1. tetragonal GeBiInTe₄ (space group I4̄m2, #119): PET-OMAD-S (machine-learned potential) lowest zone-centre optic mode frequency (negative when imaginary) -84.56 cm⁻¹
2. cubic LaAu₃ (space group Fm3̄m, #225): PBE lowest zone-centre optic mode frequency (negative when imaginary) 56.82 cm⁻¹
3. GaSb, +1.5% uniaxial strain parallel to [111]: rev-vdW-DF2 lowest zone-centre optic mode frequency (negative when imaginary) 199.7 cm⁻¹
4. monoclinic SnZnO₃ (space group P2/c, #13): MACE-MPA-0+D3(BJ) (machine-learned potential) lowest zone-centre optic mode frequency (negative when imaginary) 51.06 cm⁻¹
5. trigonal GaAlCu₂O₄ (space group P3̄m1, #164): PBE lowest zone-centre optic mode frequency (negative when imaginary) 61.00 cm⁻¹, orientationally averaged electronic relative permittivity ε_r,∞ 5.643, static refractive index n(0) averaged over directions 2.375
6. rhombohedral Cr₂NbHf₂N₅ (space group R3m, #160): MACE-MPA-0 (machine-learned potential) lowest zone-centre optic mode frequency (negative when imaginary) 79.92 cm⁻¹
7. tetragonal BiMgCs (space group P4/nmm, #129): PET-OMAD-S (machine-learned potential) lowest zone-centre optic mode frequency (negative when imaginary) 45.87 cm⁻¹
8. orthorhombic SnSi₄C₅ (space group Imm2, #44), (001) plane strained biaxially by +1%, remaining dimensions unchanged: PBEsol lowest zone-centre optic mode frequency (negative when imaginary) 152.5 cm⁻¹
9. Na2CO3 (space group C2/m), -2.4% biaxial strain in the (001) plane: PBE lowest zone-centre optic mode frequency (negative when imaginary) -82.44 cm⁻¹, orientationally averaged electronic relative permittivity ε_r,∞ 2.333, static refractive index n(0) averaged over directions 1.527; vs lab value: unstrained Na2CO3 (C2/m): refractive index = 1.535 (powder)
10. WMoSe4 (space group P-6m2), -2.25% uniaxial strain along [0001], other dimensions held: GFN1-xTB (tight binding) lowest zone-centre optic mode frequency (negative when imaginary) 25.83 cm⁻¹
11. orthorhombic TaHf₂TiO₈ (space group Pmmm, #47): PET-OMat-S (machine-learned potential) lowest zone-centre optic mode frequency (negative when imaginary) -52.88 cm⁻¹
12. stannite-type SnZnCu₂Se₄, ε_biax = +1.5% in the (100) plane: PET-MAD-S 1.6 (machine-learned potential) lowest zone-centre optic mode frequency (negative when imaginary) 59.93 cm⁻¹
13. CdZnSSe (space group R3m): PET-MAD-S 1.6 (machine-learned potential) lowest zone-centre optic mode frequency (negative when imaginary) 49.17 cm⁻¹
14. Cu3Au-type Rh₃Hf, ε_biax = -3.6% in the (001) plane: PBEsol lowest zone-centre optic mode frequency (negative when imaginary) 130.2 cm⁻¹
15. orthorhombic LiNa₅S₆ (space group Amm2, #38): PBE lowest zone-centre optic mode frequency (negative when imaginary) -64.70 cm⁻¹, orientationally averaged electronic relative permittivity ε_r,∞ 3.816, static refractive index n(0) averaged over directions 1.953
16. hexagonal PtBaSb (space group P6̄m2, #187): r2SCAN lowest zone-centre optic mode frequency (negative when imaginary) 55.12 cm⁻¹